r2SCAN+rVV10 run on PtF4 (space group Cmce) finished: shear elastic modulus = 21 GPa, E-modulus = 57 GPa
HSE06 run on LiAlTe2 (space group I-42d) finished: calculated direct band gap = 3.09 eV
HSE06+D3 run on PtO2 (space group Pbcn) finished: volume per atom = 10.4 Å^3/atom
r2SCAN+rVV10 run on rubidium silver chloride (RbAgCl₄) (space group I4/mcm) finished: E_f = -1.08 eV per atom
r2SCAN+U run on NiSeO₃ (nickel(II) selenite) (space group Pnma) finished: volume per atom = 11.0 Å^3/atom
r2SCAN run on lithium beryllium oxide (Li₄BeO₃) (space group C222₁) finished: E_f = -2.08 eV per atom
r2SCAN+rVV10 run on MnAgP₂S₆ (space group C2) finished: volumetric mass density = 3.36 g/cm³, energy above the lowest-energy combination of other phases = 8 meV/atom, cohesive energy of the solid = 3.66 eV per atom
r2SCAN run on yttrium nickel germanide (YNiGe₃) (space group Cmmm) finished: volumetric mass density = 6.80 g/cm³, energy above the lowest-energy combination of other phases = -11 meV/atom, cohesive energy of the solid = 4.69 eV per atom, DOS(EF) = 0.25 per eV per atom
r2SCAN run on cesium silver gold telluride (CsAgAu₂Te₂) (space group C2/m) finished: volume per atom = 37.7 Å^3/atom
r2SCAN+rVV10 run on thorium palladium arsenide (Th₃Pd₃As₄) (space group I4̄3d) finished: net magnetization = 0.00 μB/atom
r2SCAN run on beryllium boride (BeB) (space group P4/nmm) finished: E_f = 0.58 eV per atom
r2SCAN run on terbium manganese nickel silicide (Tb₄MnNi₃Si₄) (space group Pm) (remark: 4f moments left out) finished: net magnetization = 0.00 μB/atom
r2SCAN run on lithium strontium antimonide (LiSrSb) (space group Pnma) finished: volumetric mass density = 4.35 g/cm³, energy above the lowest-energy combination of other phases = -86 meV/atom, cohesive energy of the solid = 3.11 eV per atom
G0W0 with the Bethe-Salpeter equation (from r2SCAN) run on zirconium tin chloride (ZrSnCl₆) (space group P31c) finished: calculated G0W0+BSE optical gap = 3.85 eV, energy of the lowest-lying direct excitonic state at the G₀W₀+BSE level = 3.87 eV, calculated exciton binding energy included in the optical gap = 1.11 eV
r2SCAN run on gadolinium bismuth fluoride (GdBiF₆) (space group Amm2) (remark: the magnetic order is undecided) finished: net magnetization = 0.88 μB/atom
r2SCAN+rVV10 run on orthorhombic barium diiodide (space group Pnma) finished: K0 = 24 GPa
r2SCAN run on U₂C₂As (space group C2/m) finished: site magnetic moment (max.) = 1.62 μB, magnetization = 0.00 T, abs((N_↑ − N_↓)/(N_↑ + N_↓)) at EF = 0.0 %, energy gain of the FM state over the most stable alternative spin configuration = -68 meV per magnetic atom
r2SCAN run on Sr₂TlO₃Br (space group P6̄m2) finished: volumetric mass density = 5.82 g/cm³
r2SCAN run on tantalum rhenium telluride (TaReTe) (space group F4̄3m) finished: volume per atom = 20.2 Å^3/atom
PBE run on lanthanum osmium boride (LaOs₅B₄) (space group P2/m) finished: E_f = -0.18 eV per atom
r2SCAN+U run on lithium iron ruthenium oxide (Li₂Fe₃RuO₈) (space group Cc) finished: E_f = -1.69 eV per atom
r2SCAN run on Mg₅Li₂B₄N₈ (space group C2) finished: net magnetization = 0.00 μB/atom
r2SCAN+U run on Mn2FeWO6 (space group P1) finished: volumetric mass density = 6.49 g/cm³
r2SCAN run on titanium tungsten oxide (TiWO₄) (space group I4₁md) finished: E_f = -2.62 eV per atom